Simulation summary

Formula & Symmetry & Functional & Remark & Result \\
\hline
Ca3In3CdPb & R-3m & MACE-MPA-0 (machine-learned potential) & without LO-TO splitting & maximum zone-center phonon frequency (no LO-TO splitting) 198 cm⁻¹ \\
ReTeMo2O12 & I4mm & PET-OMAD-S (machine-learned potential) & - & lowest q = 0 optical phonon frequency ν_opt (minus sign if imaginary) -268.4 cm⁻¹ \\